DFT results

DFT (r2SCAN) run on (101) Cu2GaAlSe4 surface [I-4], terminated by Cu over Se, Cu, Se and Al, from the bulk band edges finished: ionization potential (IP) = 5.11 eV
hybrid DFT (HSE06) run on Ag2HgSnSeS3 [Cm], (110) surface, ending in half a plane of Hg over Se, from the bulk band edges finished: ionization potential (IP) = 5.87 eV
hybrid DFT (HSE06) run on GaMo4Te4Se4 [F-43m], (311) surface, ending in Mo over 2 Se and Mo, from the bulk band edges finished: ionization potential (IP) = 4.31 eV
DFT (r2SCAN) run on (103) Be2SeS surface [I-42d], terminated by a half layer of Be over Se, from the bulk band edges finished: ionization potential (IP) = 6.46 eV
DFT (r2SCAN) run on (210) inverse spinel MgIn2O4 surface [P4122], terminated by a half layer of Mg2O4 over MgIn3O4, from the bulk band edges finished: ionization potential (IP) = 6.67 eV
r2SCAN+rVV10 run on stannite Cu2CdSiTe4 [I-42m], (001) surface, ending in half a plane of Cu over 2 Te, from the bulk band edges finished: ionization potential (IP) = 4.60 eV
DFT (r2SCAN) run on (011) α-SrCN2 surface, terminated by N over SrC, from the bulk band edges finished: ionization potential (IP) = 4.82 eV
DFT (r2SCAN) run on (10-11) CsMgH3 surface [R-3m], terminated by Cs over H, from the bulk band edges finished: ionization potential (IP) = 4.16 eV
DFT (r2SCAN) run on (001) RhAsS surface [Pca21], terminated by S over Rh, from the bulk band edges finished: ionization potential (IP) = 5.68 eV
hybrid DFT (HSE06) run on SbSe2 [C2/m], (31-2) surface, ending in Se over Se, Se and SbSe, from the bulk band edges finished: ionization potential (IP) = 5.19 eV
hybrid DFT (HSE06) run on krieselite (Al2GeO4F2), (100) slab, terminated by 2 O over O, from the bulk band edges finished: ionization potential (IP) = 10.55 eV
hybrid DFT (HSE06) run on (110) LaY7O12 surface [C2/c], terminated by YO2 over O, from the bulk band edges finished: ionization potential (IP) = 5.35 eV